Cr2Rh5, (001) film, about 10 Å thick ({11-23} on the underlying hexagonal axes) by r2SCAN (remark: doubtful) → WF 4.3 eV
FeCoNi [P4/mmm], (110) surface, 5.2 Å film by r2SCAN → WF 4.5 eV
Ru₃Co₂Cu (010) surface [Amm2], thickness t = 3.9 Å by r2SCAN (remark: doubtful) → WF 4.3 eV
Y3Cu4Si2 [C2/m], (110) surface, 7.6 Å film by LDA → WF 4.1 eV